formula & symmetry & system & method & remark & result \\
\hline
wurtzite GaN & P6₃mc & fluorine interstitial defect paired with a hydrogen interstitial defect, charge +1, spin 1/2, about C1 symmetry, nucleus: Ga with 4 N at 1.90 to 1.94 Å, 1.9 Å from the atom with the most spin & DD-PBE0 on HSE06 geometries & a lower, rearranged state exists; the isotropic part lacks core polarization & ⁶⁹Ga isotropic hyperfine coupling -79.1 MHz; dipolar hyperfine coupling T(⁶⁹Ga) (A∥ = A_iso + 2T) 3.44 MHz \\
ring-opening step cyclo[C(CC)CHCHCHCH]* -> CHCHCHCHCCC* on the Mo(110) surface & - & - & optB88-vdW//rev-vdW-DF2 & the same calculation in rev-vdW-DF2 missed its lab check & ETS − EIS, with the adsorbed reactant as initial state 0.98 eV \\